Calculated properties

According to r2SCAN meta-GGA, Zr₂ScSi₂ in P4/mbm has a 3d-projected electron count per Sc site in the occupied bands of 1.8, a DOS-weighted average of E − EF over occupied Sc 3d states of -1.33 eV, a 4d-projected electron count per Zr site in the occupied bands of 3.2, a DOS-weighted average of E − EF over occupied Zr 4d states of -1.86 eV, a 3p-projected electron count per Si site in the occupied bands of 3.0 and a DOS-weighted average of E − EF over occupied Si 3p states of -2.88 eV.
At the r2SCAN+U level, PuBa₂SbO₆ in C2/m shows a 5p-projected electron count per Ba site in the occupied bands of 5.9, a band center ε_5p − E_VBM of occupied Ba states of -13.10 eV, a 6d-projected electron count per Pu site in the occupied bands of 1.3, a band center ε_6d − E_VBM of occupied Pu states of -4.52 eV, a 5f-projected electron count per Pu site in the occupied bands of 5.3 and a band center ε_5f − E_VBM of occupied Pu states of -0.43 eV.